crystal  symmetry  functional  remark  ΔH_mix from the P63/mmc end members Sr and Mg [meV per atom]
SrMg3  P63/mmc  DFT (r2SCAN)  -  -5.905
intermetallic SrMg  No. 65  PET-OMat-S (machine-learned potential)  doubtful: the cell and its end members may not have kept one structure  -49.54